First-principles data

We ran DFT (r2SCAN) on a Zn atom (bonded to 4 O; 3.02 Å from the defect) at an O vacancy holding two H (charge 0; as two H on metals; the missing O was bonded to 2 Ga and 1 Zn; nearest metals Ga at 1.8 Å, Ga at 1.9 Å, Zn at 2.5 Å, Ga at 2.6 Å and Zn at 3.2 Å) in amorphous In-Ga-Zn-O (In:Ga:Zn = 1:3:6) (remark: not checked against measurements; a learned potential made the glass; with the core hole its sign may differ) and found that its initial-state Zn 1s binding-energy shift (relative to its element's mean in the defect-free film) is -0.29 eV and its initial-state Zn 1s binding-energy shift (relative to the same atom without the defect) is -0.06 eV. We ran DFT (r2SCAN) on a Zn atom (bonded to 4 O; 3.68 Å from the defect) (the lower in shift of 2 such) at interstitial H (charge +1; as a hydroxyl; nearest metals Zn at 2.4 Å, Zn at 2.5 Å, Zn at 2.5 Å, Zn at 2.7 Å and In at 3.2 Å) in amorphous In-Ga-Zn-O (In:Ga:Zn = 1:1:4) (remark: not checked against measurements; a learned potential made the glass; without the cell's charged background, about 0.2 eV higher per unit of positive charge; with the core hole its sign may differ) and found that its initial-state Zn 1s binding-energy shift (relative to its element's mean in the defect-free film) is 0.24 eV and its initial-state Zn 1s binding-energy shift (relative to the same atom without the defect) is 0.03 eV. We ran DFT (r2SCAN) on a Zn atom (bonded to 4 O; 1.99 Å from the defect) at an O vacancy (charge +2; the missing O was bonded to 2 In and 2 Zn; nearest metals Zn at 1.9 Å, In at 1.9 Å, Zn at 2.0 Å, In at 2.5 Å and Zn at 3.0 Å) in In-Zn-O in the amorphous phase (In:Zn at. ratio 1:2) (remark: not checked against measurements; a learned potential made the glass; without the cell's charged background, about 0.2 eV higher per unit of positive charge; with the core hole its sign may differ) and found that its initial-state Zn 1s binding-energy shift (relative to its element's mean in the defect-free film) is 0.01 eV and its initial-state Zn 1s binding-energy shift (relative to the same atom without the defect) is 0.12 eV. We ran DFT (r2SCAN) on a Zn atom (bonded to 4 O; 3.34 Å from the defect) at interstitial H (charge -1; as H on metal; nearest metals Ga at 1.5 Å, Zn at 2.8 Å, Zn at 2.9 Å, Ga at 3.1 Å and Ga at 3.2 Å) in Ga-Zn-O in the amorphous phase (Ga:Zn at. ratio 1:1) (remark: not checked against measurements; a learned potential made the glass; usually not the lowest form at this charge; without the cell's charged background, about 0.2 eV higher per unit of positive charge; with the core hole its sign may differ) and found that its initial-state Zn 1s binding-energy shift (relative to its element's mean in the defect-free film) is 0.29 eV and its initial-state Zn 1s binding-energy shift (relative to the same atom without the defect) is -0.01 eV.